| crystal | symmetry | case | functional | remark | result |
|---|---|---|---|---|---|
| CsSb₂S₄ | P1̄, #2 | p-type carriers | HSE06+SOC | - | max. power factor/τ (T = 900 K) 26 ×10¹⁰ W/(m K² s) |
| BaPdAs₂ | Cmcm, #63 | n-type conduction | r2SCAN+SOC | The undoped crystal's own electrons and holes change the coefficient by 10 μV/K or more up to 10²¹ per cm³ at 300 K, up to 10²¹ at 600 K and up to 10²¹ at 900 K, and the second set's often at heavier doping and lower temperature too. Those values, of which some even have their sign reversed, hang on the overlap, and on giving electrons and holes the same relaxation time. r2SCAN can close a real gap | max. power factor/τ (T = 600 K) 0.58 ×10¹⁰ W/(m K² s) |
| GeSb2Se4 | R-3m | electrons | r2SCAN+SOC | The undoped crystal's own electrons and holes change the coefficient by 10 μV/K or more up to 10¹⁹ per cm³ at 600 K and up to 10¹⁹ at 900 K, and the second set's often at heavier doping and lower temperature too. Those values, of which some even have their sign reversed, hang on the gap, and on giving electrons and holes the same relaxation time. r2SCAN usually makes a gap too narrow. HSE06 gives these bands a gap of 0.30 eV | maximum PF/τ at 600 K with a Seebeck coefficient of at least 100 μV/K in magnitude 46 ×10¹⁰ W/(m K² s) |
| CaTe₂O₅ | P2₁/c, #14 | p-type carriers | HSE06+SOC | - | max. power factor/τ (T = 300 K) 6.5 ×10¹⁰ W/(m K² s); max. power factor/τ (T = 600 K) 8.3 ×10¹⁰ W/(m K² s); max. power factor/τ (T = 900 K) 9.3 ×10¹⁰ W/(m K² s) |
| BaIn2Se2S2 | Cccm | electrons | HSE06+SOC | - | max. power factor/τ (T = 900 K) 37 ×10¹⁰ W/(m K² s) |
| Ca₅Mo₂N₇ | P1̄, #2 | n-type conduction | r2SCAN+SOC | - | max. power factor/τ (T = 900 K) 15 ×10¹⁰ W/(m K² s) |
| Ti₂Pt₂GaSb | I4̄2d, #122 | n-type conduction | HSE06+SOC | - | max. power factor/τ (T = 300 K) 18 ×10¹⁰ W/(m K² s); max. power factor/τ (T = 600 K) 40 ×10¹⁰ W/(m K² s); max. power factor/τ (T = 900 K) 51 ×10¹⁰ W/(m K² s) |
| Y₂Cu₂O₂SeS | P4mm, #99 | n-type conduction | r2SCAN+SOC | - | maximum PF/τ at 300 K with a Seebeck coefficient of at least 100 μV/K in magnitude 2.4 ×10¹⁰ W/(m K² s) |